DFT results

Y3Pd2In3 (P-62m, hexagonal) (-0.8% biaxial strain in the (0001) plane) was studied in HSEsol, where its calculated band gap equals 0.00 eV. InGa3As3Sb (P3m1) (on the lattice of InGa3P3Sb) was studied in HSE06, where its calculated band gap equals 0.45 eV.